According to DFT (r2SCAN), La3S5 in P63/mcm has a dip position in the reflection spectrum of 650 nm and a R_min at the reflectivity dip of 17 %.
At the DFT (r2SCAN) level, ScHf in P-6m2 shows a dip position in the reflection spectrum of 700 nm and a R_min at the reflectivity dip of 50 %.
According to DFT (r2SCAN), YScAs2 in R-3m has a dip position in the reflection spectrum of 400 nm and a R_min at the reflectivity dip of 37 %.
According to DFT (r2SCAN), La2Pd4ZnAl3 in P-4m2 has a dip position in the reflection spectrum of 410 nm and a R_min at the reflectivity dip of 34 %.
According to DFT (r2SCAN), HfTiMoCu in F-43m has a dip position in the reflection spectrum of 480 nm and a R_min at the reflectivity dip of 47 %.
According to DFT (r2SCAN), BaSr3Nb4O12 in P4/mmm has a dip position in the reflection spectrum of 510 nm and a R_min at the reflectivity dip of 0.0 %.
At the r2SCAN+rVV10 level, Rb2Hg2Bi in Immm shows a dip position in the reflection spectrum of 450 nm and a R_min at the reflectivity dip of 40 %.
According to DFT (r2SCAN), Nb2NiAu in P4/mmm has a dip position in the reflection spectrum of 480 nm and a R_min at the reflectivity dip of 52 %.
At the DFT (r2SCAN) level, Y3ScIr4 in P4/mmm shows a dip position in the reflection spectrum of 410 nm and a R_min at the reflectivity dip of 31 %.
At the DFT (r2SCAN) level, C15b ZrCu5 shows a dip position in the reflection spectrum of 520 nm and a R_min at the reflectivity dip of 52 %.
According to DFT (r2SCAN), La2Pd3Zn in Fmmm has a dip position in the reflection spectrum of 510 nm and a R_min at the reflectivity dip of 44 %.
At the r2SCAN+rVV10 level, La6As2SeS3 in C2/m shows a dip position in the reflection spectrum of 670 nm and a R_min at the reflectivity dip of 7 %.
According to DFT (r2SCAN), BaCuGaGe2 in I-4m2 has a dip position in the reflection spectrum of 700 nm and a R_min at the reflectivity dip of 49 %.
At the r2SCAN+U level, CrRuO4 in Cmmm shows a dip position in the reflection spectrum of 480 nm and a R_min at the reflectivity dip of 20 %.
According to DFT (r2SCAN), LaScPt2Ga in I-4m2 has a dip position in the reflection spectrum of 460 nm and a R_min at the reflectivity dip of 33 %.
At the DFT (r2SCAN) level, SrPdGaAl in R3m shows a dip position in the reflection spectrum of 420 nm and a R_min at the reflectivity dip of 27 %.
At the DFT (r2SCAN) level, Ti3Pd2Zn in P4mm shows a dip position in the reflection spectrum of 670 nm and a R_min at the reflectivity dip of 54 %.
At the r2SCAN+rVV10 level, BaGa2Bi2 in I4/mmm shows a dip position in the reflection spectrum of 660 nm and a R_min at the reflectivity dip of 45 %.
At the DFT (r2SCAN) level, Ba4Re6O19 in I23 shows a dip position in the reflection spectrum of 480 nm and a R_min at the reflectivity dip of 6 %.
According to DFT (r2SCAN), Sc6NiRh in I4/mmm has a dip position in the reflection spectrum of 390 nm and a R_min at the reflectivity dip of 37 %.
According to DFT (r2SCAN), YCu3Ga2 in Cmmm has a dip position in the reflection spectrum of 390 nm and a R_min at the reflectivity dip of 44 %.
At the DFT (r2SCAN) level, Ca2HfNbN4 in P2/m shows a dip position in the reflection spectrum of 740 nm and a R_min at the reflectivity dip of 6 %.
According to DFT (r2SCAN), Y3Ni4Ge4 in Immm has a dip position in the reflection spectrum of 440 nm and a R_min at the reflectivity dip of 32 %.
According to DFT (r2SCAN), ZnSi2P3 in Imm2 has a dip position in the reflection spectrum of 600 nm and a R_min at the reflectivity dip of 28 %.
According to DFT (r2SCAN), SrRu2Ge2 in Fddd has a dip position in the reflection spectrum of 670 nm and a R_min at the reflectivity dip of 41 %.
According to DFT (r2SCAN), MoRh2Cu in I4/mmm has a dip position in the reflection spectrum of 610 nm and a R_min at the reflectivity dip of 59 %.
At the DFT (r2SCAN) level, MoGaAl4 in Cmc21 shows a dip position in the reflection spectrum of 580 nm and a R_min at the reflectivity dip of 52 %.
According to DFT (r2SCAN), Mg3Ru2RhSn3 in P-62m has a dip position in the reflection spectrum of 460 nm and a R_min at the reflectivity dip of 35 %.
At the DFT (r2SCAN) level, BaCeCuS4 in P21/m shows a dip position in the reflection spectrum of 400 nm and a R_min at the reflectivity dip of 17 %.
According to DFT (r2SCAN), LiLa4Cd3 in I4/mmm has a dip position in the reflection spectrum of 550 nm and a R_min at the reflectivity dip of 52 %.
According to DFT (r2SCAN), Sc6CBi2 in Fm-3m has a dip position in the reflection spectrum of 490 nm and a R_min at the reflectivity dip of 34 %.
According to DFT (r2SCAN), Hf3Pd4In2 in P-3m1 has a dip position in the reflection spectrum of 410 nm and a R_min at the reflectivity dip of 40 %.